Simulation summary

Au4GaBi5 in C2/m by r²SCAN+rVV10 → interband ε2 (3 eV) 13, interband ε2 (5 eV) 4.3
Ba2Ag2Au4Al in #139 by DFT-r2SCAN → interband ε2 (0.5 eV) 22, interband ε2 (0.75 eV) 37, interband ε2 (1 eV) 25, interband ε2 (1.25 eV) 23, interband ε2 (1.5 eV) 20, interband ε2 (2 eV) 11
NaWO3 in #221 by r²SCAN+U → interband ε2 (0.5 eV) 2.3, interband ε2 (0.75 eV) 22, interband ε2 (1 eV) 34, interband ε2 (1.25 eV) 9.8, interband ε2 (1.5 eV) 3.9, interband ε2 (2 eV) 1.2
K2MgSnO4 in #82 by DFT-r2SCAN → nearest neighbours (Mg–O) 1.96 Å, nearest neighbours (Sn–O) 1.96 Å, nearest neighbours (K–O) 2.69 Å